DFT results

| compound | symmetry | system | functional | electronic density of states near the Fermi level (within about 0.2 eV) [states/eV per atom] | average v_F [10⁵ m/s] |
|---|---|---|---|---|---|
| WRu2Ni | P4/mmm | +1% uniaxial strain along [001] | WC | 0.614 | 4.448 |